{"formula": "FeCu2F6", "sg": "P-1", "xc": "r²SCAN+U", "density [g/cm³]": 4.70, "energy above competing phases [meV/atom]": 17}
{"formula": "AlInAg2O4", "sg": "P3", "xc": "r²SCAN", "density [g/cm³]": 6.79, "energy above competing phases [meV/atom]": 55, "cohesive energy [eV/atom]": 4.54, "states at Fermi level [per eV per atom]": 0.10}
{"formula": "Al3C2", "sg": "C2/m", "xc": "r²SCAN", "density [g/cm³]": 2.84, "energy above competing phases [meV/atom]": 130, "cohesive energy [eV/atom]": 5.28, "states at Fermi level [per eV per atom]": 0.06}
{"formula": "GeTeS", "sg": "Cc", "xc": "r²SCAN+rVV10", "density [g/cm³]": 4.16, "energy above competing phases [meV/atom]": 22, "cohesive energy [eV/atom]": 3.41, "experiment": "GeTeS (β): density 4.7 g/cm³ (after shock compression)"}
{"formula": "SrNaI3", "sg": "R-3", "xc": "r²SCAN", "density [g/cm³]": 3.80, "energy above competing phases [meV/atom]": 13, "cohesive energy [eV/atom]": 3.08}
{"formula": "lithium nitrate", "sg": "P4332", "xc": "r²SCAN", "density [g/cm³]": 1.37, "energy above competing phases [meV/atom]": 42, "cohesive energy [eV/atom]": 3.96, "experiment": "LiNO3 (hexagonal, R-3c): density 2.38 g/cm³"}
{"formula": "Ta4MnC3", "sg": "P63/mmc", "xc": "r²SCAN", "density [g/cm³]": 13.09, "energy above competing phases [meV/atom]": 78, "cohesive energy [eV/atom]": 7.79, "states at Fermi level [per eV per atom]": 0.32}
{"formula": "Ir2OS3", "sg": "R3m", "xc": "r²SCAN+rVV10", "density [g/cm³]": 8.67, "energy above competing phases [meV/atom]": 207, "cohesive energy [eV/atom]": 5.00}
{"formula": "Hf2InFeO6", "sg": "P21/c", "xc": "r²SCAN+U", "density [g/cm³]": 7.65, "energy above competing phases [meV/atom]": 77}
{"formula": "Ag2OF", "sg": "C2/m", "xc": "r²SCAN", "density [g/cm³]": 7.45, "energy above competing phases [meV/atom]": 17, "cohesive energy [eV/atom]": 3.01, "states at Fermi level [per eV per atom]": 0.36}
{"formula": "AlIrRuFe", "sg": "P4mm", "xc": "r²SCAN", "density [g/cm³]": 11.70, "energy above competing phases [meV/atom]": 58, "cohesive energy [eV/atom]": 5.93, "states at Fermi level [per eV per atom]": 0.36}
{"formula": "BeRuFe3V2Si", "sg": "Pmm2", "xc": "r²SCAN", "density [g/cm³]": 7.71, "energy above competing phases [meV/atom]": 61, "cohesive energy [eV/atom]": 5.08, "states at Fermi level [per eV per atom]": 0.05}